Calculated properties

In$_3$NAsSb (space group P3m1, #156), -1% strain applied along the [1$\bar{1}$00] axis by r2SCAN meta-GGA -> mean ε$_{trans}$ 0.344 %